Calculated properties

- cubic YSi3 [Pm-3m]: r2SCAN density of states within about 0.4 eV of the Fermi energy 0.405 states/eV per atom, VRH shear modulus G 50.36 GPa, VRH Young's modulus 126.1 GPa, second-order elastic constant C11 132.4 GPa, second-order elastic constant C12 56.96 GPa, second-order elastic constant C13 63.21 GPa
- tetragonal CrAl3 [I4/mmm]: LDA density of states within about 0.4 eV of the Fermi energy 0.478 states/eV per atom, maximum local spin moment 1.517 μB, magnetocrystalline anisotropy K per atom (K > 0 for an easy axis) -0.004 meV per atom, magnetocrystalline anisotropy energy per unit volume (positive values favor an easy axis) -0.045 MJ/m³, orbital moment m_orb of the most strongly magnetic element -0.011 μB
- trigonal GeSn11 [P31m], shear strain of +4.5% between the [0001] and [1-100] directions: OFR2 density of states within about 0.4 eV of the Fermi energy 0.080 states/eV per atom
- orthorhombic Rh3Co13 [Cmm2]: r2SCAN density of states within about 0.4 eV of the Fermi energy 0.837 states/eV per atom, spin polarisation in the vicinity of the Fermi level -56.64 %, maximum local spin moment 2.022 μB